formula  space group  case  functional  remark  result
ordered Sn<sub>0.5</sub>Si<sub>0.5</sub>  P2<sub>1</sub>  -  optB88-vdW  -  50th-percentile optical transition energy 1.783 eV
KFeTi<sub>2</sub>O<sub>6</sub>  C2/c  point defect F<sub>O</sub> (site 3 of 3), substituted fraction x = 1/24  PBEsol  not the ground state  ΔE<sub>sub</sub> -0.65 eV
BaPb2C2O6F2  R-3m  sheet, 3 layers  r2SCAN+rVV10  -  valence band maximum below the vacuum level 5.53 eV
AgCu<sub>2</sub>Sn<sub>4</sub>  -  slab model of the (10-11) surface, slab thickness of about 7 Å, indexed in the ordered cell, Sn atoms nearest the surface replaced with Al  PBEsol  -  work function Φ 4.19 eV
Rh<sub>5</sub>Cu  C2/m  (110) surface plane, 10.2 Å thin film  HSE06  doubtful: it includes the strain energy of another functional's geometry  surface formation energy 2.45 J m⁻²
Li2MnF5  C2/c  neutral F vacancy (next to 3 Li and 1 Mn), 32-atom cell  DD-r2SCANH  -  computed E<sub>LUMO</sub> − E<sub>HOMO</sub> 5.366 eV; net spin magnetisation per cell 1 μ_B; max. atomic spin moment m<sub>s</sub> 4.342 μ_B
KNaLaNbO<sub>5</sub>  P4/nmm  (100) surface plane, 5.8 Å thin film  PBEsol  -  valence band maximum below the vacuum level 5.14 eV
Sr<sub>5</sub>Ge<sub>3</sub>  I4/mcm  point defect Si<sub>Ge</sub> (8-fold site), substituted fraction x = 1/12  r2SCAN  -  lattice constant a 8.151 Å; c 15.81 Å; ⟨d<sub>NN</sub>⟩ (dopant site, 8-fold coordination) 3.462 Å; change in average atomic volume -0.116 %
Mn<sub>2</sub>Pt<sub>5</sub>Zn  Pbam  -  PBEsol  -  computed E<sub>g</sub> 0.00 eV
PdAgZn<sub>2</sub>  P4/mmm  (110) surface plane, 4.0 Å thin film  HSE06  -  computed E<sub>g</sub> 0.00 eV
ordered MgS<sub>0.8</sub>Se<sub>0.2</sub>  I4/mmm  (100) surface plane, 7.4 Å thin film  SG4  -  EA 3.35 eV
VRuAg<sub>2</sub>  P4/nmm  -  PET-OMAD-S (machine-learned potential)  without LO-TO splitting  highest optical phonon frequency at Γ 315 cm^-1
La<sub>6</sub>IrCo  R-3  (10-10) surface plane, 7.8 Å thin film  PBEsol  -  surface formation energy 0.66 J m⁻²
TaRuRh<sub>2</sub>  P4/mmm  point defect H<sub>i</sub><sup>×</sup>, 32-atom simulation cell, with respect to the elemental phases  TM  doubtful: it includes the strain energy of another functional's geometry  defect formation energy -0.26 eV
RbMo₃Se₃ (0001) surface  P6₃/m  8.9 Å film  r2SCAN  -  computed minimum direct energy gap 0.354 eV
Li<sub>3</sub>PTe<sub>4</sub>  Pmn2<sub>1</sub>  -  DD-r2SCANH  -  computed E<sub>g</sub> 1.96 eV
GeBiTe<sub>3</sub>  P-31m  point defect Se<sub>Te</sub>, substituted fraction x = 1/18  vdW-DF-cx  doubtful: it includes the strain energy of another functional's geometry  ΔE<sub>sub</sub> -0.31 eV
Nb2Te  P4/nmm  I substituting for Te, 1 in 8  rev-vdW-DF2  -  mean density of states in a window of roughly ±0.4 eV centred on E<sub>F</sub> 0.702 states/eV per atom
KP  P2<sub>1</sub>2<sub>1</sub>2<sub>1</sub>  (100) surface plane, 12.0 Å thin film  MS-PBEl  -  valence band maximum below the vacuum level 2.30 eV
NiGe4  P4/nbm  (101) surface, 7.6 Å film  N12  -  work function Φ 4.04 eV
Ga<sub>2</sub>Al<sub>4</sub>N<sub>3</sub>As<sub>3</sub>  P3m1  point defect Se<sub>As</sub> (next to 1 Al and 3 Ga), substituted fraction x = 1/9  r2SCAN+SOC  doubtful: it includes the strain energy of another functional's geometry  ΔE<sub>sub</sub> 0.12 eV
SrScIn  P4/nmm  -  PET-OMAD-S (machine-learned potential)  -  E<sub>form</sub> -0.34 eV atom⁻¹
K<sub>2</sub>NaGaH<sub>6</sub>  Fm-3m  -  PET-OMAD-S (machine-learned potential)  -  E<sub>form</sub> -0.17 eV atom⁻¹
CoSiGe  F-43m  -  HSEsol  -  atomic volume 13.0 A^3/atom